First-principles data

r²SCAN gives Zr2Co2Sn in Cmmm an elastic-constant Debye temperature T_D of 331.1 K.

PET-OMAD-S (machine-learned potential) gives Ti2Zn5Ir intermetallic in I4/mmm an elastic-constant Debye temperature T_D of 303.3 K.

PBEsol gives Hf2ZrNi intermetallic in P4/mmm an elastic-constant Debye temperature T_D of 277.8 K.

HSEsol predicts that the scandium yttrium indium oxide Sc6YInO12 in R-3 has an elastic-constant Debye temperature T_D of 606.5 K.

PBEsol predicts that SrNb2O6 in C2/m has an elastic-constant Debye temperature T_D of 425.8 K.

r²SCAN predicts that InGaPAs in P3m1 has an elastic-constant Debye temperature T_D of 320.7 K.

HSE06 predicts that TiCd2Sn intermetallic in P4/mmm has an elastic-constant Debye temperature T_D of 271.8 K.

PET-OMAD-S (machine-learned potential) gives In2GaAs2Sb in Cm an elastic-constant Debye temperature T_D of 230.8 K.

HSE06 gives the hafnium aluminum carbide HfAlC2 in P4/mmm an elastic-constant Debye temperature T_D of 515.2 K.

PBEsol gives HgZn5S5Se in P3m1 an elastic-constant Debye temperature T_D of 288.5 K.

LDA gives VMnGa intermetallic in I4mm an elastic-constant Debye temperature T_D of 511.2 K.

LDA gives the strontium calcium selenide Sr2CaSe3 in P-3m1 an elastic-constant Debye temperature T_D of 293.3 K.